DFT results

Q: What does rev-vdW-DF2 give for Al(C2H5)3 adsorbed on Al/Rh-terminated RhAl(110) precovered with 3.0 PF3 per nm² (1.01 nm² cell) (remark: a bond is so stretched that an adsorbate may be little more than its pieces; the layer rearranges into a higher form than its reference, and a lower one may exist; an adsorbed state may be short-lived; it may split as it lands)?
A: The d(Al_ads–Rh_surf), shortest is 2.52 angstrom, the shortest aluminum-aluminum bond from adsorbate to surface is 3.08 angstrom, the d(C_ads–Rh_surf), shortest is 2.19 angstrom, the maximum C-C bond length within the adsorbate is 1.54 angstrom and the length of the longest Al-C bond within the adsorbed species is 2.00 angstrom.